Simulation summary

YPb₂NbO₆ in C2/m, No. 12; PBEsol; directional harmonic mean hole mass ⟨1/mh*⟩⁻¹: 0.761 m_e; shear modulus (VRH average): 50.86 GPa; Young's modulus E in the Hill approximation: 136.3 GPa; νH: 0.340; aggregate compressional wave velocity VP: 5.084 km s⁻¹
Ge₅Si in P3m1, No. 156, -0.8% axial strain in the [0001] direction; HSE06; calculated bandgap energy: 0.92 eV